Simulation summary

Crystal & System & Functional & Remark & Average O–Ge ICOHP of added O bonded to 2 Ge [eV] & Mean ICOBI per O–Ge bond, added O with 2 Ge neighbours \\
\hline
14.4 O per nm² adsorbed on fully H-capped Ge(111) (one H on every topmost Ge) & 1.25 nm² cell & r2SCAN+rVV10 & a rebuilt layer, which a real surface needn't reach; from a provisional projection & -7.49 & 0.76 \\